Simulation summary

* heavily bismuth-doped SnO2 (P42/mnm) with 2.08% tin-site substitution (5.7×10²⁰ cm⁻³), periodically repeated neutral dopants, lattice constants fixed at the undoped r2SCAN values: r2SCAN meta-GGA (remark: not checked against measurements) mean stress-free linear lattice strain 0.179 %, strain along the c axis if the cell were allowed to relax 0.210 %, fractional change in lattice spacing normal to c if the supercell were relaxed 0.163 %, ratio of linear lattice strain to dopant concentration, ε/N 3.11 Å3, theoretical bandgap variation arising from impurity-induced lattice strain alone -0.063 eV
* monoclinic β-Ga2O3 (C2/m) with 8.33% of the Ga atoms replaced by Sc (3.2×10²¹ cm⁻³), periodic array of neutral dopants, site beside 6 O, at the undoped r2SCAN lattice: r2SCAN meta-GGA (remark: not checked against measurements) mean stress-free linear lattice strain 0.664 %, lattice strain along a if the cell were freed 0.786 %, lattice strain along b if the cell were freed 0.759 %, lattice strain normal to a and b if the cell were freed 0.447 %, ratio of linear lattice strain to dopant concentration, ε/N 2.09 Å3, theoretical bandgap variation arising from impurity-induced lattice strain alone -0.157 eV
* 2H-phase WS2 (P63/mmc) with 1% Cl-for-S substitution (dopant concentration 3.7×10²⁰ cm⁻³), bulk layered structure, superlattice of neutral dopant atoms, dopant-free r2SCAN+rVV10 cell parameters: r2SCAN+rVV10 (remark: not checked against measurements) mean stress-free linear lattice strain -0.038 %, strain along the c axis if the cell were allowed to relax -0.058 %, fractional change in lattice spacing normal to c if the supercell were relaxed -0.029 %, ratio of linear lattice strain to dopant concentration, ε/N -1.04 Å3, theoretical bandgap variation arising from impurity-induced lattice strain alone -0.003 eV
* InGaZnO4:W (R3m) at a doping concentration of 7.7×10²⁰ cm⁻³ (6.25% of In replaced), crystal with Ga and Zn in separate layers, periodic array of neutral dopants, at the undoped r2SCAN lattice, site symmetry 3m: r2SCAN meta-GGA (remark: not checked against measurements) mean stress-free linear lattice strain 0.027 %, strain along the c axis if the cell were allowed to relax -0.027 %, fractional change in lattice spacing normal to c if the supercell were relaxed 0.054 %, ratio of linear lattice strain to dopant concentration, ε/N 0.35 Å3, theoretical bandgap variation arising from impurity-induced lattice strain alone -0.002 eV
* GaN (P63mc) at a doping level of 1.2×10²¹ cm⁻³ (2.78% substitution of Ga by Si), periodically repeated neutral dopants, lattice constants fixed at the undoped r2SCAN values: r2SCAN meta-GGA (remark: not checked against measurements) mean stress-free linear lattice strain -0.003 %, strain along the c axis if the cell were allowed to relax 0.078 %, fractional change in lattice spacing normal to c if the supercell were relaxed -0.043 %, ratio of linear lattice strain to dopant concentration, ε/N -0.02 Å3, theoretical bandgap variation arising from impurity-induced lattice strain alone -0.003 eV
* β-Ga2O3:W (C2/m, [W] = 6.3×10²⁰ cm⁻³, on 1.67% of Ga sites), periodic array of neutral dopants, site beside 6 O, at the undoped r2SCAN lattice, site symmetry m: r2SCAN meta-GGA (remark: not checked against measurements) mean stress-free linear lattice strain 0.183 %, lattice strain along a if the cell were freed 0.190 %, lattice strain along b if the cell were freed 0.244 %, lattice strain normal to a and b if the cell were freed 0.113 %, ratio of linear lattice strain to dopant concentration, ε/N 2.88 Å3, theoretical bandgap variation arising from impurity-induced lattice strain alone -0.042 eV
* GaAs (F-43m) with N replacing 1.56% of the As atoms (3.4×10²⁰ cm⁻³), periodically repeated neutral dopants, lattice constants fixed at the undoped r2SCAN values: r2SCAN meta-GGA mean stress-free linear lattice strain -0.325 %, ratio of linear lattice strain to dopant concentration, ε/N -9.47 Å3
* Si (Fd-3m) with Sn on 0.463% of the Si sites (2.3×10²⁰ cm⁻³), periodic array of neutral dopants, at the undoped r2SCAN lattice: r2SCAN meta-GGA mean stress-free linear lattice strain 0.091 %, ratio of linear lattice strain to dopant concentration, ε/N 3.95 Å3
* InAs (F-43m) with Sn on 6.25% of the In sites (1.1×10²¹ cm⁻³), periodic array of neutral dopants, at the undoped r2SCAN+rVV10 lattice: r2SCAN meta-GGA (remark: not checked against measurements; rough, as the carriers share unlike valleys) mean stress-free linear lattice strain 0.347 %, ratio of linear lattice strain to dopant concentration, ε/N 3.12 Å3, theoretical bandgap variation arising from impurity-induced lattice strain alone -0.057 eV
* InGaZnO4 (R3m) with Ge on 6.25% of the Ga sites (7.7×10²⁰ cm⁻³), crystal with Ga and Zn in separate layers, periodic array of neutral dopants, at the undoped r2SCAN lattice: r2SCAN meta-GGA (remark: not checked against measurements) mean stress-free linear lattice strain 0.095 %, strain along the c axis if the cell were allowed to relax -0.015 %, fractional change in lattice spacing normal to c if the supercell were relaxed 0.150 %, ratio of linear lattice strain to dopant concentration, ε/N 1.24 Å3, theoretical bandgap variation arising from impurity-induced lattice strain alone -0.008 eV
* GaAs (F-43m) with O replacing 1.56% of the As atoms (3.4×10²⁰ cm⁻³), periodically repeated neutral dopants, lattice constants fixed at the undoped r2SCAN values: r2SCAN meta-GGA mean stress-free linear lattice strain -0.230 %, ratio of linear lattice strain to dopant concentration, ε/N -6.70 Å3
* 2H-phase MoS2 (P63/mmc) with 4.17% V-for-Mo substitution (dopant concentration 7.7×10²⁰ cm⁻³), bulk layered structure, superlattice of neutral dopant atoms, dopant-free r2SCAN+rVV10 cell parameters: r2SCAN+rVV10 (remark: not checked against measurements) mean stress-free linear lattice strain -0.219 %, strain along the c axis if the cell were allowed to relax -0.890 %, fractional change in lattice spacing normal to c if the supercell were relaxed 0.116 %, ratio of linear lattice strain to dopant concentration, ε/N -2.85 Å3, theoretical bandgap variation arising from impurity-induced lattice strain alone -0.050 eV